DFT results

Crystal, Symmetry, Case, Functional, Remark, Enthalpy of formation [eV atom⁻¹]
Ni4GeSi3, Pm, -, r²SCAN, doubtful: it includes the strain energy of another functional's geometry, -0.42
TiW2, Fmmm, -, r2SCAN+rVV10, doubtful: it includes the strain energy of another functional's geometry, -0.01
In2PSb, P-4m2, -, PET-OMat-S (machine-learned potential), -, -0.13
In4Al2PNSb4, P-4m2, 1 + 1 superlattice, GGA-PBEsol, -, 0.03